| compound | symmetry | theory | remark | result |
|---|---|---|---|---|
| NiInCu2F8 | Cmmm, orthorhombic | DFT-HSE06 | doubtful: the cells may be in different spin or electronic states, so their differences needn't come from the stated change | net magnetic moment μ 0.25 μB per atom |
| RuW2Ta2 | I4/mmm, tetragonal | DFT-HSE06 | - | theoretical bandgap 0.00 eV |
| W5Ta4Al | P4/mmm, tetragonal | DFT-r2SCAN | - | E_f -0.04 eV/atom |
| ordered In0.5Ga1.5NAs | Cmm2, orthorhombic | DFT-HSE06 | doubtful: it includes the strain energy of another functional's geometry | E_f -0.10 eV/atom |